{"compound": "aqueous Si-N bond rupture in the Si(OSiH3)2(OH)-NHSiH3 cluster model of Si oxynitride with OH⁻ as the etching species", "system": "3 further explicit waters, etchant at 1 mol/L, associative path", "method": "LC-ωPBE-D3(BJ)/SMD//B3LYP-D4", "remark": "this method missed its lab check; ωB97M-V's Si-N barriers are far below those from measured etch rates", "activation free energy at 25 °C (largest rise from the reactants or any earlier minimum) [kJ/mol]": 48.0, "common logarithm of the transition-state theory (TST) rate per bond per second in 1 molar etchant at 25 °C": 4.4}
{"compound": "water-induced splitting of the Si–N linkage of Si(NH2)2F-N(SiH3)2 (a molecular model of silicon nitride) in aqueous media", "system": "3 further explicit waters, in pure water, an alternative to the lowest path found, associative path", "method": "r²SCAN-D4/SMD//B3LYP-D4", "remark": "this method missed its lab check; ωB97M-V's Si-N barriers are far below those from measured etch rates", "activation free energy at 25 °C (largest rise from the reactants or any earlier minimum) [kJ/mol]": 66.3}
{"compound": "splitting of the silicon–hydrogen bond of Si(GeH3)(SiH3)(OH)–H (a cluster mimicking SiGe) by the HF2⁻ anion in water", "system": "3 further explicit waters, etchant at 1 mol/L, associative path", "method": "r²SCAN-D4/SMD//B3LYP-D4", "remark": "this method missed its lab check", "activation free energy at 25 °C (largest rise from the reactants or any earlier minimum) [kJ/mol]": 42.8, "common logarithm of the transition-state theory (TST) rate per bond per second in 1 molar etchant at 25 °C": 5.3}
{"compound": "HF-induced Si–Si bond scission in the silicon model cluster Si(SiH3)F2–SiH3 in the aqueous phase", "system": "6 further explicit waters, etchant at 1 mol/L, an alternative to the lowest path found, associative path", "method": "ωB97M-V/SMD//B3LYP-D4", "remark": "this method missed its lab check", "activation free energy at 25 °C (largest rise from the reactants or any earlier minimum) [kJ/mol]": 77.1}
{"compound": "the aqueous cleavage of the Si-Ge bond of SiHF2-GeH3 (a cluster model of SiGe) by F⁻", "system": "3 further explicit waters, etchant at 1 mol/L, associative path", "method": "ωB97M-V/C-PCM//B3LYP-D4", "remark": "this method missed its lab check; ωB97M-V's barriers for Ge and SiGe are far above those from measured etch rates", "activation free energy at 25 °C (largest rise from the reactants or any earlier minimum) [kJ/mol]": 42.9, "common logarithm of the transition-state theory (TST) rate per bond per second in 1 molar etchant at 25 °C": 5.3}
{"compound": "reaction in which H2O2 in water oxidizes the germanium–silicon bond of the SiGe model cluster Ge(SiH3)(OH)2-SiH3", "system": "3 further explicit waters, etchant at 1 mol/L, multistep oxidation", "method": "DLPNO-CCSD(T)/CBS//B3LYP-D4 plus ωB97M-V/SMD solvation", "remark": "this method missed its lab check; ωB97M-V's barriers for Ge and SiGe are far above those from measured etch rates", "activation free energy at 25 °C (largest rise from the reactants or any earlier minimum) [kJ/mol]": 98.0, "common logarithm of the transition-state theory (TST) rate per bond per second in 1 molar etchant at 25 °C": -4.4}
{"compound": "aqueous oxidation of the Si-Si bond of SiH(OH)-Si on an edge of a ten-atom cage cut from silicon and capped with H, as on a (100) face (a cluster model of silicon) by peracetic acid", "system": "3 further explicit waters, etchant at 1 mol/L, an alternative to the lowest path found, multistep oxidation", "method": "ωB97M-V/C-PCM//B3LYP-D4", "remark": "this method missed its lab check", "activation free energy at 25 °C (largest rise from the reactants or any earlier minimum) [kJ/mol]": 109.3}
{"compound": "aqueous cleavage of the B-O bond of B(OH)2-OSi(OH)3 (a cluster model of borosilicate glass) by water (helped by ethylenediamine)", "system": "3 further explicit waters, etchant at 1 mol/L, associative path", "method": "ωB97M-V/SMD//B3LYP-D4", "remark": "this method missed its lab check", "activation free energy at 25 °C (largest rise from the reactants or any earlier minimum) [kJ/mol]": 44.9, "common logarithm of the transition-state theory (TST) rate per bond per second in 1 molar etchant at 25 °C": 4.9}
{"compound": "wet-etch step in which aqueous H2F3⁻ breaks the Ge-Si bond of the SiGe cluster model Ge(SiH3)(OH)2-SiH3", "system": "3 further explicit waters, etchant at 1 mol/L, direct path with no adduct", "method": "ωB97M-V/SMD//B3LYP-D4", "remark": "this method missed its lab check; ωB97M-V's barriers for Ge and SiGe are far above those from measured etch rates", "activation free energy at 25 °C (largest rise from the reactants or any earlier minimum) [kJ/mol]": 136.7, "common logarithm of the transition-state theory (TST) rate per bond per second in 1 molar etchant at 25 °C": -11.2, "log10 k_Eyring (second order, per bond, k in L mol⁻¹ s⁻¹, dilute limit, 25 °C)": -11.2}
{"compound": "aqueous cleavage of the B-N bond of B(OH)2-NHBH2 (a cluster model of boron nitride) by HF2⁻", "system": "3 further explicit waters, etchant at 1 mol/L, associative path", "method": "ωB97M-V/C-PCM//B3LYP-D4", "remark": "this method missed its lab check", "activation free energy at 25 °C (largest rise from the reactants or any earlier minimum) [kJ/mol]": 67.9, "common logarithm of the transition-state theory (TST) rate per bond per second in 1 molar etchant at 25 °C": 0.9}
{"compound": "the aqueous cleavage of the Si-N bond of SiF3-NHSiH3 (a cluster model of silicon nitride) by HCl", "system": "3 further explicit waters, etchant at 1 mol/L, its parts already together, associative path", "method": "LC-ωPBE-D3(BJ)/SMD//B3LYP-D4", "remark": "this method missed its lab check; ωB97M-V's Si-N barriers are far below those from measured etch rates", "maximum Gibbs energy rise from the reactants or any on- or off-path minimum to a later transition state at 25 °C [kJ/mol]": 74.1, "log10(k_Eyring/s⁻¹) per bond at 25 °C with 1 mol/L pre-associated etchant": -0.2}
{"compound": "the aqueous cleavage of the Si-N bond of Si(NH2)3-NH2 (a cluster model of silicon nitride) by H3PO4", "system": "3 further explicit waters, etchant at 1 mol/L, an alternative to the lowest path found, associative path", "method": "DLPNO-CCSD(T)/CBS//B3LYP-D4 plus ωB97M-V/SMD solvation", "remark": "this method missed its lab check; ωB97M-V's Si-N barriers are far below those from measured etch rates", "activation free energy at 25 °C (largest rise from the reactants or any earlier minimum) [kJ/mol]": 47.8}